Simulation summary

formula  system  functional  remark  result
the reaction MoOCl4* + B* → MoOCl3* + BCl* on Mo(321) precovered with 16.2 B per nm²  1.11 nm² cell  RPBE//rev-vdW-DF2  it may split as it lands; the surface itself rearranges; the search may have missed a lower arrangement of the layer  reaction barrier referenced to the separately adsorbed reactants 1.32 eV
surface reaction Al(CH₃)₂Cl₂(ads) + RuCl(CO)₃(ads) → Ru(CH₃)Cl(CO)₃(ads) + Al(CH₃)Cl₂(ads) on Al/Ru-terminated RuAl(110)  -  rev-vdW-DF2  this method missed its lab check; a bond is so stretched that an adsorbate may be little more than its pieces; the barrier may be far too high, as the path may not begin at the reactant's lowest pose; the path may not begin at the reactant's pose  reaction barrier referenced to the separately adsorbed reactants 2.34 eV
the reaction Al(CH3)3Cl* + Cu* → Al(CH3)2Cl* + Cu(CH3)* on Al/Cu-terminated θ-CuAl2(101)  -  rev-vdW-DF2  this method missed its lab check; the barrier may be too low, as DFT didn't follow the whole path; a lower minimum lies just before the saddle  reaction barrier referenced to the separately adsorbed reactants 0.41 eV
the reaction Ru(Me-amd)2(CO)2* + H* → Ru(Me-amd)(CO)2* + HMe-amd* on Ru(0001)  HMe-amd: N,N'-dimethylacetamidine, Me-amd: N,N'-dimethylacetamidinate  r²SCAN+rVV10//rev-vdW-DF2  the same calculation in rev-vdW-DF2 missed its lab check; the saddle is only one stage's, and another may be higher; the barrier may be far too high, as the path may not begin at the reactant's lowest pose; DFT didn't follow the whole path  reaction barrier referenced to the separately adsorbed reactants 2.10 eV
reaction ZrI4* + Al* → ZrI3* + AlI* on Al-terminated D023-ZrAl3(110)  -  r²SCAN+rVV10//rev-vdW-DF2  the same calculation in rev-vdW-DF2 missed its lab check; the saddle is only one stage's, and another may be higher; DFT didn't follow the whole path  reaction barrier referenced to the separately adsorbed reactants 0.71 eV
CHC(O)CHCC* + O* → CCCHC(C)O* + OH* on Rh(100)  -  rev-vdW-DF2  this method missed its lab check  reaction barrier referenced to the separately adsorbed reactants 0.85 eV
the reaction H2* + I* → HI* + H* on Si/Ti-terminated Ti5Si3(0001)  -  r²SCAN+rVV10//rev-vdW-DF2  the same calculation in rev-vdW-DF2 missed its lab check; run without spin, with rev-vdW-DF2's change with spin added; the program warned about an electronic state; the barrier may be too low, as DFT didn't follow the whole path  reaction barrier referenced to the separately adsorbed reactants 2.86 eV
the reaction Si2H6* + Cl* → SiH3SiH2* + HCl* on Si/Ti-terminated C54-TiSi2(131) (axes a < b < c)  -  RPBE//rev-vdW-DF2  only an estimate, as no saddle converged; a reactant or product has no intact minimum  reaction barrier referenced to the separately adsorbed reactants 2.19 eV
Al(CH₃)_ads + H_ads → Al_ads + CH₄_ads on aluminum-terminated Ni₂Al₃(101̄1)  -  r²SCAN+rVV10//rev-vdW-DF2  the same calculation in rev-vdW-DF2 missed its lab check  reaction barrier referenced to the separately adsorbed reactants 1.92 eV
SiH₄* + Br* → SiH₃* + HBr* on Si-terminated Mo₅Si₃(110)  -  RPBE//rev-vdW-DF2  -  reaction barrier referenced to the separately adsorbed reactants 1.65 eV
the reaction Co(Me-amd)* + H* → Co* + HMe-amd* on Co/Si-terminated CoSi2(110)  HMe-amd: N,N'-dimethylacetamidine, Me-amd: N,N'-dimethylacetamidinate  RPBE//rev-vdW-DF2  -  reaction barrier referenced to the separately adsorbed reactants 1.07 eV
reaction Al(CH3CH(CH2)CH3)2* + Ni(tmeda)Cl2* → Al(CH3CH(CH2)CH3)2Cl* + Ni(tmeda)Cl* on Al-terminated NiAl(100)  tmeda: tetramethylethylenediamine  RPBE//rev-vdW-DF2  the saddle has no imaginary mode on a rigid slab; the barrier may be far too high, as the path may not begin at the reactant's lowest pose  reaction barrier referenced to the separately adsorbed reactants 0.71 eV
reaction H2* + F* → HF* + H* on Si-terminated ZrSi2(021) (axes c < a < b)  -  rev-vdW-DF2  this method missed its lab check  reaction barrier referenced to the separately adsorbed reactants 1.14 eV
NH₃* + F* → NH₂* + HF* on Pt(111)  -  RPBE//rev-vdW-DF2  a lower minimum lies just before the saddle  reaction barrier referenced to the separately adsorbed reactants 0.43 eV
Al(CH₃)₃* + WBr₅* → Al(CH₃)₃Br* + WBr₄* on W(110)  -  rev-vdW-DF2  this method missed its lab check; only an estimate, as no saddle converged; the top lies below the separated reactants or products  reaction barrier referenced to the separately adsorbed reactants -0.39 eV
reaction Ir(acac)(CO)2* + O* → Ir(CO)2* + CH3C(O)2CHC(CH3)O* on Ir(111) precovered with 7.4 O per nm²  1.61 nm² cell, acac: acetylacetonate  RPBE//rev-vdW-DF2  the barrier may be far too high, as the path may not begin at the reactant's lowest pose; the barrier may be too low, as DFT didn't follow the whole path; DFT didn't follow the whole path  reaction barrier referenced to the separately adsorbed reactants 3.09 eV
step MoBr₄* + H* → MoBr₃* + HBr* on tetragonal MoSi₂(110) terminated by Mo/Si  -  RPBE//rev-vdW-DF2  the saddle is only one stage's, and another may be higher; DFT didn't follow the whole path; the saddle is mainly another motion than the bond's breaking  reaction barrier referenced to the separately adsorbed reactants 1.86 eV
reaction H2* + F* → HF* + H* on Ru/Si-terminated CsCl-type RuSi(110) precovered with 15.4 F per nm²  0.97 nm² surface supercell  rev-vdW-DF2  this method missed its lab check on clean surfaces' barriers; the surface itself rearranges; the layer rearranges into a lower form than its reference; an adsorbed state may be short-lived; the layer has a lower arrangement that the search missed; the search may have missed a lower arrangement of the layer; may include a further rebuilding of the surface; the layer is metastable  reaction barrier referenced to the separately adsorbed reactants 0.31 eV; reverse activation barrier from the separately adsorbed products 1.01 eV
reaction Cu(Cp)* + O* → Cu(cyclo[CCHCHCHCH])* + OH* on Cu(111)  -  rev-vdW-DF2  this method missed its lab check  reaction barrier referenced to the separately adsorbed reactants 1.03 eV
reaction Sc(Me-amd)2* + H* → Sc(Me-amd)* + HMe-amd* on Sc/Si-terminated ScSi(010) (axes c < a < b)  HMe-amd: N,N'-dimethylacetamidine, Me-amd: N,N'-dimethylacetamidinate  r²SCAN+rVV10//rev-vdW-DF2  the same calculation in rev-vdW-DF2 missed its lab check; the saddle is only one stage's, and another may be higher; DFT didn't follow the whole path  reaction barrier referenced to the separately adsorbed reactants 2.95 eV
H₂O* + I* → HI* + OH* on NiSi(010) (axes b < a < c) with mixed Ni/Si termination  -  rev-vdW-DF2  this method missed its lab check  reaction barrier referenced to the separately adsorbed reactants 0.88 eV
reaction Pt(CH2CHCH2)2* + H* → Pt(CH2CHCH2)* + CH3CHCH2* on Si-terminated PtSi(011) (axes b < a < c) precovered with 2.5 H per nm²  1.58 nm² surface supercell  optB88-vdW//rev-vdW-DF2  the same calculation in rev-vdW-DF2 missed its lab check on clean surfaces' barriers; the barrier may be too low, as DFT didn't follow the whole path; DFT didn't follow the whole path  reaction barrier referenced to the separately adsorbed reactants 1.79 eV
*Ti(CH₃)Cl₃ + *AlH₂ → *Ti(CH₃)Cl₂ + *AlH₂Cl on Al-terminated Al₃Ti(110)  -  optB88-vdW//rev-vdW-DF2  the same calculation in rev-vdW-DF2 missed its lab check  reaction barrier referenced to the separately adsorbed reactants 0.36 eV
reaction HfCp(NH)Cl3* + H* → HfCp(NH)Cl2* + HCl* on Hf/N-terminated HfN(100)  -  rev-vdW-DF2  this method missed its lab check; only an estimate, as no saddle converged; a reactant or product has no intact minimum  reaction barrier referenced to the separately adsorbed reactants 3.37 eV